Simulation summary

According to r2SCAN+rVV10, the (010) surface of In2Te2Se [Cc] (ending in TeSe over In, from the bulk band edges) has an ionization energy of 5.46 eV. At the r2SCAN+rVV10 level, a La2PdAs2(10-10) slab [P6_3/mmc] (outermost layer As (out of La2As), subsurface 2 La (out of La2As) and Pd2As2) shows a direction-averaged surface stress (tensile positive) of 0.9 N/m. According to r2SCAN, the (100) surface of NiPd2Zn3 [P4/mmm] (ending in NiPd2 over 3 Zn) has a vacuum work function of 4.42 eV. At the r2SCAN level, a theta-CuGa2(100) slab [P4/mmm] (outermost layer a half-occupied layer of Ga, subsurface Cu) shows an outward relaxation of surface Ga atoms relative to the slab center of -0.14 Å. At the HSE06 level, Ni on In's site in CdInAsS [R3m] shows a charge-state transition level (0/1-) referenced to the VBM of 0.26 eV and a charge-state transition level (0/1-) under the CBM of 0.65 eV. According to r2SCAN with HSE06 band edges, Al on Mg's site in Mg2GeO4 [Pnma] (site 4c at 0.22 0.25 0.49, in the growth that favours it most) (remark: further charges may be stable) has a defect formation energy E^f for a mid-gap Fermi level of -0.08 eV. At the r2SCAN with HSE06 band edges level, a molybdenum atom occupying a silicon lattice site in sinoite (disilicon dinitride oxide) (remark: further charges may be stable) shows an unpaired-spin count for q = +2 of 0.00, an unpaired-spin count for q = +1 of 1, an unpaired-spin count for q = 0 of 2, an unpaired-spin count for q = -2 of 2 and an unpaired-spin count for q = -3 of 1. At the r2SCAN level, Cu and V on each other's sites in Cu11V6O26 [P-1] (charge: 0) (remark: ends as another defect, in which an exchanged atom lies far from the site that it was given) shows a swap energy ΔE_swap for two nearby atoms of 2.40 eV. At the r2SCAN level, a Sr2MgN2(010) slab [Ibam] (outermost layer Sr, subsurface N) shows an outward relaxation of surface Sr atoms relative to the slab center of -0.04 Å. According to HSE06, a DyAl3Cl12(10-10) slab [P3_112] (outermost layer 2 Cl, subsurface 2 Al, 4 Cl, 2 Cl, Dy (out of DyCl2) and 4 Cl, from the bulk band edges) (remark: 4f levels left out) has an ionization energy of 9.51 eV. At the r2SCAN with HSE06 band edges level, arsenic on the aluminum site in Ca3Al2As4 [C2/c] (remark: further charges may be stable) shows a zero-phonon line for hole capture in charge state -2 of 1.06 eV, a dFC (hole capture, initial charge state -2) of 0.46 eV, a mean phonon energy ħω for hole capture at q = -2 of 21 meV, a lower bound on the Huang–Rhys factor S for hole capture in charge state -2 of 22.0, a classical barrier ΔEb for non-radiative hole capture in the -2 charge state of 0.19 eV and a luminescence peak if a centre of charge -2 captures a hole radiatively of 0.60 eV. At the r2SCAN with HSE06 band edges level, a magnesium atom occupying an aluminum lattice site in ZnAlAsS [R3m] (in the growth that favours it most) shows a defect formation energy E^f for a mid-gap Fermi level of 1.09 eV. According to r2SCAN with HSE06 band edges, an oxygen monovacancy in ordered Ga1.75Al0.25O3 [P-1] (site 2i at 0.45 0.22 0.44) (remark: further charges may be stable) has a zero-phonon line for hole capture in charge state 0 of 2.62 eV, a dFC (hole capture, initial charge state 0) of 1.30 eV, a mean phonon energy ħω for hole capture at q = 0 of 47 meV, a lower bound on the Huang–Rhys factor S for hole capture in charge state 0 of 27.4, a classical barrier ΔEb for non-radiative hole capture in the 0 charge state of 0.34 eV and a luminescence peak if a centre of charge 0 captures a hole radiatively of 1.32 eV. According to r2SCAN, a ScTaN2(0001) slab [P6_3/mmc] (outermost layer a half-occupied layer of Sc, subsurface N) has a specific surface energy of 3.19 J/m^2. At the r2SCAN level, a Co2FeAl(110) slab [P4/mmm] (outermost layer Co2FeAl, subsurface Co2FeAl) shows a site-projected magnetic moment of the outermost Co atoms of 1.56 μB and a site-projected magnetic moment of the outermost Fe atoms of 3.06 μB. According to r2SCAN+rVV10, HgSb2F12 [P-1] has an E_form of -2.34 eV per atom. At the r2SCAN+rVV10 with HSE06 band edges level, Al vacancy in AuAlTe2 [Ibam] (in the growth that favours it most) shows a defect formation energy E^f for a mid-gap Fermi level of 1.82 eV. According to r2SCAN+rVV10 with HSE06 band edges, a gallium atom occupying a beryllium lattice site in alpha-beryllium diiodide has a ZPL energy for electron capture by the 0 charge state of 2.45 eV, a Franck–Condon relaxation energy on electron trapping by the 0 charge state of 1.11 eV, a photoluminescence peak energy for radiative recombination of a conduction-band electron with the defect in charge state 0 of 1.34 eV and a FWHM at 300 K of the luminescence from electron capture by a centre of charge 0 of 0.57 eV. According to r2SCAN with HSE06 band edges, sulfur on the zinc site in ordered Hg0.5Zn0.5S [P-4m2] has a ZPL energy for electron capture by the +1 charge state of 0.90 eV, a Franck–Condon relaxation energy on electron trapping by the +1 charge state of 0.40 eV, a mean phonon energy ħω for electron capture at q = +1 of 22 meV, a classical barrier height Eb for radiationless electron capture at defect charge +1 of 0.15 eV, a photoluminescence peak energy for radiative recombination of a conduction-band electron with the defect in charge state +1 of 0.50 eV and a FWHM at 300 K of the luminescence from electron capture by a centre of charge +1 of 0.35 eV. At the HSE06 level, an indium atom occupying a gallium lattice site neighboring an oxygen monovacancy in β-gallium sesquioxide [C2/m] shows a charge-state transition level (2+/0) referenced to the VBM of 2.59 eV and a charge-state transition level (2+/0) under the CBM of 1.59 eV. At the r2SCAN+rVV10 level, a ScSe5(021) slab [Cmcm] (outermost layer a half-occupied layer of Se, subsurface Se) shows a specific surface energy of 0.33 J/m^2. At the r2SCAN level, F on O's site next to La on Zr's site in monoclinic ZrO2 [P21/c] shows a lowest energy found relative to the nearest-neighbour configuration for defects 4.91 Å apart in charge state 0 of 0.36 eV and a lowest energy found relative to the nearest-neighbour configuration for defects 5.02 Å apart in charge state 0 of 0.33 eV. According to r2SCAN with HSE06 band edges, carbon on the sulfur site in B2CS [I-42d] (in the growth that favours it most) has a ΔEf(q = -2) with the Fermi energy at the VBM of 3.92 eV. At the r2SCAN+U level, a strontium nickel niobate(0001) slab [P-3m1] (outermost layer a half-occupied layer of Ni, subsurface SrO3) shows a site-projected magnetic moment of the outermost Ni atoms of 1.51 μB.